First-principles data

Compound	System	Functional	Ga Bader charge (mean of 2 atoms, 3.6 Å from defect centre) [e]	O Bader charge (mean of 2 atoms, 3.7 Å from defect centre) [e]	Ga Bader charge (mean of 2 atoms, 4.0 Å from defect centre) [e]
beta-Ga2O3	Li dopant on a Ga site next to H at an interstitial site, Ga site (4 × O, 1.84–1.87 Å), q = -1	r2SCAN	1.90	-1.31	1.98